Task: estimate the GLLB-SC result for GaAlN2 (P3m1, No. 156) ((0001) biaxial strain, ε = -3%).
Answer: theoretical band gap 4.2 eV

Task: estimate the BLYP result for Cs5ClBr4 (I4/m, No. 87).
Answer: theoretical band gap 4.2 eV

Q: What does WC give for HfTaSi (Amm2, No. 38) (+3% uniaxial deformation along [010])?
A: The theoretical band gap is 0.0 eV.

Task: estimate the HSEsol result for LuCN (C2/m, No. 12).
Answer: theoretical band gap 1.8 eV

Task: estimate the HSEsol result for NaLiSe2 (P3m1, No. 156) (same cell size and shape as NaLiS2).
Answer: theoretical band gap 1.1 eV

Q: What does WC give for Ni2PdIn3 (Cmmm, No. 65) (external pressure of 6 GPa)?
A: The theoretical band gap is 0.0 eV.

Task: estimate the r²SCAN result for Mg2Bi2O7 (C2/m, No. 12) (remark: doubtful).
Answer: theoretical band gap 1.0 eV

Q: What does HSE06@PBE give for Tl3NbS2Se2 (Fmm2, No. 42) ((001) biaxial strain, ε = -2.4%)?
A: The theoretical band gap is 2.1 eV.